Calculated properties

Q: What does linear response in PBEsol give for tetragonal Nb3Be2 (space group #127)?
A: The electron-phonon interaction constant λ is 0.71.

Q: What does linear response in PBEsol give for cubic Li2CdTl (space group #225)?
A: The electron-phonon interaction constant λ is 0.56.

Task: estimate the linear response in PBEsol result for Ti2TlC MAX phase.
Answer: electron-phonon interaction constant λ 0.13

Task: estimate the linear response in PBEsol result for La2InBi4 (space group P-4m2).
Answer: electron-phonon interaction constant λ 0.30